Calculated properties

Calculations on lead tellurite (PbTeO₃) (space group P2₁/m, No. 11) (under uniaxial strain of -1% in the [010] direction) with PBEsol (remark: doubtful) yield an electron effective mass of 2.39 m0. With optB88-vdW, we obtain for Mo₄S₅Se₃ (space group P3m1, No. 156) (remark: doubtful: the gap is so narrow that the bands may be inverted) an electron effective mass of 0.78 m0. Calculations on Al₂BiScO₆ (space group R3, No. 146) with PBE yield an electron effective mass of 0.83 m0. Calculations on ZnSiO3 (space group Cm) with PBE+D3(BJ) yield an electron effective mass of 0.31 m0. Calculations on InScN₂ (space group P4/mmm, No. 123) (under uniaxial strain of -1.5% in the [001] direction) with PBE yield an electron effective mass of 0.09 m0. With LDA, we obtain for a sheet of In2SeS (+2% uniaxial strain in its plane, at right angles to a shortest lattice vector) an electron effective mass of 0.19 m0. With PBE, we obtain for K2NiF4-type ZrSr₂O₄ (remark: doubtful) an electron effective mass of 0.53 m0. With GFN1-xTB (tight binding), we obtain for AlB₅N₆ (space group R32, No. 155) (under uniaxial strain of +0.8% in the [112̄0] direction) an electron effective mass of 1.26 m0. With r²SCAN, we obtain for cubic BTO (+1% strain along [110], no Poisson relaxation) an electron effective mass of 0.65 m0. Experiment gives unstrained BaTiO3 (P4mm) an electron mass of 6.5 m_e. With PBE, we obtain for ScBN2 (space group P3m1) (remark: doubtful) an electron effective mass of 0.93 m0. With PBE, we obtain for Hf2Zr3O10 (space group R-3m) (-3% uniaxial strain along [0001], other dimensions held) an electron effective mass of 0.88 m0. With PBE, we obtain for Zn5S2Se3 (space group I-4m2) an electron effective mass of 0.12 m0. With PBE, we obtain for CdZnS2 (space group Ima2) (-1.5% biaxial strain in the (100) plane) an electron effective mass of 0.15 m0. Calculations on MgZnSn2O6 (space group Pm) (+1.5% uniaxial strain along [010]) with vdW-DF yield an electron effective mass of 0.18 m0. Calculations on Sr2OSe (space group R-3m) (on the lattice of Sr2OTe) with PBE+D3(BJ) yield an electron effective mass of 0.27 m0. Calculations on CdSiCS (space group P3m1, No. 156) (under uniaxial strain of -1.5% in the [0001] direction) with r²SCAN yield an electron effective mass of 0.32 m0. With LDA, we obtain for Pb5SSe4 (space group R3m) an electron effective mass of 0.33 m0. With optB88-vdW, we obtain for 2H-MoTe2 (space group P63/mmc) (-1.5% biaxial strain in the (0001) plane) an electron effective mass of 0.52 m0. Calculations on Li₂GeMoO₆ (space group R3̄, No. 148) (under 8 GPa) with r²SCAN (remark: doubtful) yield an electron effective mass of 1.58 m0. With rev-vdW-DF2, we obtain for Ge₂Y₂Te₅ (space group P3̄m1, No. 164) (-1.5% strain along [11̄00], no Poisson relaxation) an electron effective mass of 0.25 m0. With PBE, we obtain for ZrMnO₃ (space group R3c, No. 161) ((0001)-plane biaxial strain: -2%) (remark: doubtful) an electron effective mass of 1.75 m0. Calculations on Nb₂LiKO₆ (space group R3, No. 146) with PBEsol yield an electron effective mass of 1.02 m0. Calculations on Ta₂LiNaO₄ (space group P3̄m1, No. 164) with PBE (remark: doubtful) yield an electron effective mass of 0.80 m0. With AM05, we obtain for YLa₃O₆ (space group P3m1, No. 156) ((0001)-plane biaxial strain: +1%) an electron effective mass of 1.21 m0. Calculations on ZnMgO₂ (space group P3̄m1, No. 164) (under uniaxial strain of -1.2% in the [112̄0] direction) with LDA yield an electron effective mass of 0.30 m0. Calculations on Cd₄PbS₄Se (space group I4̄m2, No. 119) ((100)-plane biaxial strain: -1.5%) with LDA yield an electron effective mass of 0.20 m0. With TPSS, we obtain for GaAlCu₂O₄ (space group P3̄m1, No. 164) ((0001)-plane biaxial strain: -3%) an electron effective mass of 0.53 m0. With PBE+D3(BJ), we obtain for Ga4TeSe3 (space group P3m1) (-2.4% uniaxial strain along [11-20]) (remark: doubtful) an electron effective mass of 0.10 m0. Calculations on PtSnS₄ (space group C2/m, No. 12) with GLLB-SC yield an electron effective mass of 0.42 m0. With revTPSS, we obtain for TaSbO₅ (space group I4mm, No. 107) an electron effective mass of 0.99 m0. With PBE, we obtain for ZrHfSi₂O₈ (space group C222, No. 21) (remark: doubtful) an electron effective mass of 1.15 m0. Calculations on ScAlO3 (space group Cm) with PBE (remark: doubtful) yield an electron effective mass of 1.28 m0.